DFT results

- rearranged form of amorphous SiO2 with F, one impact of a neutral 35 eV Ar atom, incident along the normal, on a line that passes 0.56 Å from F 1.4 Å below the top and 0.92 Å from Si 2.3 Å below the top, slab at 0 K: RPBE on r2SCAN geometries (remark: not checked against measurements; one trajectory, not a mean; a learned potential made the glass) E_final − E_initial (relaxed slab + outgoing species at rest vs. untouched slab + free projectile) 9.68 eV